DFT results

Crystal  Space group  Case  Method  Remark  Density of electronic states g(E) within roughly 0.4 eV on either side of the Fermi level [states/eV per atom]
Ga4InP2Sb3  Cm, #8  arsenic on the antimony site (AsSb) (next to 2 Ga and 2 In), 1 in 9  DFT (LDA)  -  0.041
Ag2CuS4Si  I-4, #82  -  HISS  doubtful: the average over energy may be far from the value at the Fermi level itself, and can even change the other way  0.496
CuAlSe2  R3m  Pb substituting for Al, 1 in 7  hybrid DFT (HSE06)  -  0.155
BGe3V5  P63/mcm, #193  gallium on the boron site (Ga_B), 1 in 4  DFT (r2SCAN)  -  0.705
Ge2NiPt  P21/m, #11  gold on the platinum site (AuPt), 12.5% Au  hybrid DFT (HSE06)  -  0.271
Ca5Ga3  Fmmm, #69  neutral vacant gallium site (VGa) (site 2 of 3), 32-atom cell  HSE12s  doubtful: the average over energy may be far from the value at the Fermi level itself, and can even change the other way  0.615
HfN2Nb  P-6m2, #187  boron on the nitrogen site (BN) (next to 3 Hf and 3 Nb), 1 in 24  hybrid DFT (HSE06)  -  0.213
BaIrIn2  R3m  Ge substituting for In (site 2 of 2), 1 in 16  hybrid DFT (HSE06)  -  0.423
Hf2In3Mg  Cmmm, #65  -  DFT-PBEsol  -  0.380
Ti4Ta4C7N  I-42m  middle pair  DFT-PBEsol  -  0.304
InSr6Zn  C2/m, #12  neutral hydrogen at an interstitial site (H_i), 32-atom cell  HSE12s  doubtful: the average over energy may be far from the value at the Fermi level itself, and can even change the other way  0.757
BrCl5Ru2  Amm2, #38  selenium on the chlorine site (SeCl) (site 1 of 3), 1 in 20  rVV10  -  0.744